Calculated properties

crystal & symmetry & system & method & remark & result \\
\hline
TlBr & Cmcm & holes & r2SCAN + spin-orbit coupling & - & thermopower at 300 K for a doping level of 1e+18 cm⁻³ 463 uV/K; thermopower at 300 K for a doping level of 1e+19 cm⁻³ 270 uV/K; thermopower at 300 K for a doping level of 1e+20 cm⁻³ 105 uV/K; thermopower at 300 K for a doping level of 1e+21 cm⁻³ 46 uV/K \\
CdI2-type O2Pt & - & n-type carriers & HSE06 + spin-orbit coupling & - & thermopower at 300 K for a doping level of 1e+18 cm⁻³ -645 uV/K; thermopower at 300 K for a doping level of 1e+19 cm⁻³ -447 uV/K; thermopower at 300 K for a doping level of 1e+20 cm⁻³ -254 uV/K; thermopower at 300 K for a doping level of 1e+21 cm⁻³ -96 uV/K \\
hexagonal CaOSZn & P63mc, hexagonal & n-type carriers & HSE06 + spin-orbit coupling & - & thermopower at 300 K for a doping level of 1e+18 cm⁻³ -331 uV/K; thermopower at 300 K for a doping level of 1e+19 cm⁻³ -150 uV/K; thermopower at 300 K for a doping level of 1e+20 cm⁻³ -41 uV/K \\
scheelite-type IKO4 & - & positive charge carriers (holes) & r2SCAN + spin-orbit coupling & The holes are so heavy that they may hop rather than move in bands, which the calculation assumes & thermopower at 300 K for a doping level of 1e+18 cm⁻³ 848 uV/K; thermopower at 300 K for a doping level of 1e+19 cm⁻³ 649 uV/K; thermopower at 300 K for a doping level of 1e+20 cm⁻³ 451 uV/K; thermopower at 300 K for a doping level of 1e+21 cm⁻³ 253 uV/K \\